Computed values

Co (P63/mmc), cleavage on the (01-12) plane, cut between atomic planes 0.97 Å apart | PBEsol | unrelaxed separation energy at an opening displacement of 0.15 Å: 0.168 J m⁻² | unrelaxed separation energy at an opening displacement of 0.3 Å: 0.570 J m⁻² | unrelaxed separation energy at an opening displacement of 0.45 Å: 1.089 J m⁻² | unrelaxed separation energy at an opening displacement of 0.6 Å: 1.652 J m⁻² | unrelaxed separation energy at an opening displacement of 0.8 Å: 2.395 J m⁻² | unrelaxed separation energy at an opening displacement of 1.05 Å: 3.233 J m⁻²
Ir (Fm-3m), cleavage through a sheet of Pd on Ir sites in the (111) plane, 3.91 Pd per nm² or 1 per 4 primitive cells of the plane, neutral cell, cut between atomic planes 2.22 Å apart | r²SCAN | unrelaxed separation energy at an opening displacement of 0.25 Å: 0.513 J m⁻² | unrelaxed separation energy at an opening displacement of 0.45 Å: 1.261 J m⁻² | unrelaxed separation energy at an opening displacement of 0.65 Å: 2.018 J m⁻² | unrelaxed separation energy at an opening displacement of 0.9 Å: 2.825 J m⁻² | unrelaxed separation energy at an opening displacement of 1.4 Å: 3.873 J m⁻² | unrelaxed separation energy at an opening displacement of 2.2 Å: 4.545 J m⁻²
Mo (Im-3m), (100) cleavage with Sn replacing Mo atoms at the fracture plane, 2.52 Sn per nm² or 1 per 4 primitive cells of the plane, neutral cell, cut between atomic planes 1.58 Å apart | r²SCAN (remark: r2SCAN probably overstates the clean faces' magnetism) | unrelaxed cleavage energy at full separation: 6.444 J m⁻²
BN (P6_3mc), cleavage along the (10-10) plane, wurtzite structure, cut between atomic planes 1.47 Å apart, with B and N outermost on both sides | r²SCAN | unrelaxed separation energy at an opening displacement of 0.15 Å: 0.482 J m⁻² | unrelaxed separation energy at an opening displacement of 0.3 Å: 1.527 J m⁻² | unrelaxed separation energy at an opening displacement of 0.41 Å: 2.420 J m⁻² | unrelaxed separation energy at an opening displacement of 0.45 Å: 2.749 J m⁻² | unrelaxed separation energy at an opening displacement of 0.6 Å: 3.941 J m⁻² | unrelaxed separation energy at an opening displacement of 0.8 Å: 5.304 J m⁻²
Rh (Fm-3m), (111) cleavage with V replacing Rh atoms at the fracture plane, 4.0 V per nm² or 1 per 4 primitive cells of the plane, neutral cell, cut between atomic planes 2.19 Å apart | r²SCAN (remark: r2SCAN probably overstates the clean faces' magnetism) | unrelaxed cleavage energy at full separation: 4.917 J m⁻²